Calculated properties

compound & symmetry & functional & remark & result \\
\hline
CaMo & P4/nmm & DFT (r2SCAN) & - & largest atomic moment 0.08 μB; magnetisation 0.00 T; size of the spin polarisation at Fermi level 0.00 % \\
Mn5AgAs2 & Amm2 & r²SCAN+rVV10 & - & largest atomic moment 4.15 μB; magnetisation 0.00 T; size of the spin polarisation at Fermi level 0.00 % \\
monoclinic TaVGe$_{2}$ & P2$_{1}$/m & DFT (r2SCAN) & - & largest atomic moment 1.44 μB; magnetisation 0.00 T; size of the spin polarisation at Fermi level 0.00 %; lead of parallel spins over the best other order -5 meV per magnetic atom \\
tetragonal Ti$_{2}$SeS$_{2}$ & I4/mmm & r²SCAN+rVV10 & - & largest atomic moment 0.56 μB; magnetisation 0.00 T; size of the spin polarisation at Fermi level 0.00 %; lead of parallel spins over the best other order -23 meV per magnetic atom \\
YFeSc2O6 & P63/mmc & r²SCAN+U & - & largest atomic moment 4.01 μB; magnetisation 0.00 T; lead of parallel spins over the best other order -7 meV per magnetic atom \\
Y4MnN5 & Cmcm & DFT (r2SCAN) & - & largest atomic moment 2.79 μB; magnetisation 0.00 T; size of the spin polarisation at Fermi level 0.00 %; lead of parallel spins over the best other order -61 meV per magnetic atom \\
Ba2NiPdO5 & Cmmm & r²SCAN+U & - & largest atomic moment 1.44 μB; magnetisation 0.00 T; size of the spin polarisation at Fermi level 0.00 %; lead of parallel spins over the best other order -49 meV per magnetic atom \\
HoFeC2 & Cc & DFT (r2SCAN) & 4f moments left out & largest atomic moment 1.51 μB; magnetisation 0.00 T; size of the spin polarisation at Fermi level 0.00 %; lead of parallel spins over the best other order -84 meV per magnetic atom \\
orthorhombic WMn$_{6}$Al & Pmmm & DFT (r2SCAN) & - & largest atomic moment 3.66 μB; magnetisation 0.19 T; size of the spin polarisation at Fermi level 44 %; lead of parallel spins over the best other order -94.2 meV per magnetic atom \\
tetragonal Mg$_{3}$Co$_{4}$Ge$_{3}$ & P4/mmm & DFT (r2SCAN) & - & largest atomic moment 0.84 μB; magnetisation 0.00 T; size of the spin polarisation at Fermi level 0.00 %; lead of parallel spins over the best other order -10 meV per magnetic atom \\
orthorhombic Mo$_{2}$Si$_{2}$O$_{7}$ & Fdd2 & r²SCAN+U & - & largest atomic moment 1.74 μB; magnetisation 0.00 T; lead of parallel spins over the best other order -46 meV per magnetic atom \\
trigonal MnTi$_{2}$Te$_{4}$ & P-3m1 & r²SCAN+rVV10 & the magnetic order is undecided & largest atomic moment 4.23 μB; magnetisation 0.20 T; size of the spin polarisation at Fermi level 98 %; lead of parallel spins over the best other order -31.3 meV per magnetic atom \\
orthorhombic ZnCr$_{2}$ZrSe$_{6}$ & Pmma & r²SCAN+rVV10 & the magnetic order is undecided & largest atomic moment 2.91 μB; magnetisation 0.24 T; lead of parallel spins over the best other order 0.0 meV per magnetic atom \\
triclinic InAlNbSe$_{5}$ & P1 & r²SCAN+rVV10 & - & largest atomic moment 0.59 μB; magnetisation 0.00 T; lead of parallel spins over the best other order -13 meV per magnetic atom \\
triclinic Ba$_{2}$MoN$_{2}$ & P-1 & DFT (r2SCAN) & - & largest atomic moment 0.09 μB; magnetisation 0.00 T; size of the spin polarisation at Fermi level 0.00 % \\
trigonal Ca$_{3}$MoO$_{5}$ & P3 & DFT (r2SCAN) & - & largest atomic moment 1.03 μB; magnetisation 0.00 T; lead of parallel spins over the best other order -10 meV per magnetic atom \\
orthorhombic TaFeSi & Pnma & DFT (r2SCAN) & - & largest atomic moment 2.17 μB; magnetisation 0.00 T; size of the spin polarisation at Fermi level 0.00 %; lead of parallel spins over the best other order -80 meV per magnetic atom \\
CrWO4 & C2/m & hybrid DFT (HSE06) & - & largest atomic moment 2.42 μB; magnetisation 0.00 T; lead of parallel spins over the best other order -26 meV per magnetic atom \\
orthorhombic Mn$_{3}$Fe & Immm & DFT (r2SCAN) & - & largest atomic moment 3.30 μB; magnetisation 0.00 T; size of the spin polarisation at Fermi level 0.00 % \\
trigonal La$_{7}$Ti$_{4}$OsO$_{21}$ & P3c1 & r²SCAN+U & - & largest atomic moment 1.27 μB; magnetisation 0.00 T; lead of parallel spins over the best other order -18 meV per magnetic atom \\
monoclinic CoNi$_{2}$Ge$_{2}$ & P2$_{1}$/m & DFT (r2SCAN) & the magnetic order is undecided & largest atomic moment 1.96 μB; magnetisation 0.33 T; size of the spin polarisation at Fermi level 24 %; lead of parallel spins over the best other order 0.0 meV per magnetic atom \\
hexagonal Hf$_{2}$Zr$_{2}$Mo$_{3}$Mn$_{5}$ & P-6m2 & DFT (r2SCAN) & - & largest atomic moment 3.35 μB; magnetisation 0.00 T; size of the spin polarisation at Fermi level 0.00 %; lead of parallel spins over the best other order -168 meV per magnetic atom \\
hexagonal Ca$_{5}$Sb$_{3}$ & P6$_{3}$/mcm & r²SCAN+rVV10 & the magnetic order is undecided & largest atomic moment 0.07 μB; magnetisation 0.05 T; size of the spin polarisation at Fermi level 22 % \\
tetragonal Gd$_{2}$IrO$_{5}$ & P4/ncc & r²SCAN+rVV10 & the magnetic order is undecided & largest atomic moment 6.83 μB; magnetisation 1.32 T; size of the spin polarisation at Fermi level 89 %; lead of parallel spins over the best other order -8 meV per magnetic atom \\